{"formula": "NaAu₂Tl", "sg": "Cmcm", "xc": "DFT-r2SCAN", "magnetic moment [μB/atom]": 0.00}
{"formula": "Sn₃IrF₃", "sg": "R3m", "xc": "r2SCAN+rVV10", "magnetic moment [μB/atom]": 0.00}
{"formula": "Fe2Co3Al", "sg": "P-3m1", "xc": "DFT-r2SCAN", "magnetic moment [μB/atom]": 1.67}
{"formula": "NaGaSi₇P₂", "sg": "P2₁/m", "xc": "DFT-HSE06", "magnetic moment [μB/atom]": 0.00}
{"formula": "Cs₄TiO₄", "sg": "P1̄", "xc": "DFT-r2SCAN", "magnetic moment [μB/atom]": 0.00}
{"formula": "Be5O2N2", "sg": "P63/mmc", "xc": "DFT-r2SCAN", "magnetic moment [μB/atom]": 0.00}
{"formula": "Fe₂CoCuBe₄", "sg": "P4/mmm", "xc": "DFT-r2SCAN", "magnetic moment [μB/atom]": 0.00}
{"formula": "AgTaO₃", "sg": "R3̄c", "xc": "r2SCAN+rVV10", "magnetic moment [μB/atom]": 0.00}
{"formula": "SrBiO2I", "sg": "Cmcm", "xc": "DFT-r2SCAN", "magnetic moment [μB/atom]": 0.00}
{"formula": "Ni3ZnSi2", "sg": "P6/mmm", "xc": "DFT-r2SCAN", "magnetic moment [μB/atom]": 0.00}
{"formula": "Nb₂WTe₃S₆", "sg": "Pmc2₁", "xc": "vdW-DF3-opt2", "magnetic moment [μB/atom]": 0.00}
{"formula": "Gd₃PSe₃", "sg": "Pm3̄m", "xc": "DFT-r2SCAN", "magnetic moment [μB/atom]": 0.00}
{"formula": "SnTe", "sg": "Pnma", "xc": "r2SCAN+rVV10", "magnetic moment [μB/atom]": 0.00}
{"formula": "ordered Hg₀.₅Zn₀.₅Se", "sg": "I4̄2d", "xc": "DFT-HSE06", "magnetic moment [μB/atom]": 0.00}
{"formula": "SrPr₃Te₄", "sg": "Pm3̄m", "xc": "DFT-r2SCAN", "remark": "4f moments left out", "magnetic moment [μB/atom]": 0.00}
{"formula": "Li₇CN₂", "sg": "P4/mmm", "xc": "DFT-r2SCAN", "remark": "the magnetic order is undecided", "magnetic moment [μB/atom]": 0.07}
{"formula": "Ge₂ON₂", "sg": "Cmc2₁", "xc": "DFT-HSE06", "magnetic moment [μB/atom]": 0.00}
{"formula": "Li3Y4MgSn4Bi4", "sg": "P-42m", "xc": "r2SCAN+rVV10", "magnetic moment [μB/atom]": 0.00}
{"formula": "Sb₂Se₃", "sg": "Pnma", "xc": "HSE06+D3", "magnetic moment [μB/atom]": 0.00}
{"formula": "LaBiTe₃", "sg": "R3m", "xc": "optB86b-vdW", "magnetic moment [μB/atom]": 0.00}
{"formula": "Sr₇Al₆HfO₁₈", "sg": "R3̄", "xc": "DFT-r2SCAN", "magnetic moment [μB/atom]": 0.00}
{"formula": "TlY₂Cu₃O₆", "sg": "C2/m", "xc": "r2SCAN+U", "magnetic moment [μB/atom]": 0.00}
{"formula": "PbP", "sg": "Pmma", "xc": "DFT-r2SCAN", "magnetic moment [μB/atom]": 0.00}
{"formula": "Sc₈Tc₄Cu₃Au", "sg": "Pm3̄m", "xc": "DFT-r2SCAN", "magnetic moment [μB/atom]": 0.00}